At the r2SCAN meta-GGA level, ZrCoNiSi2 [I-4m2] (uniaxial strain ε = -2% along [001]) (remark: without LO-TO splitting) shows an ω_max(Γ) of 515 1/cm.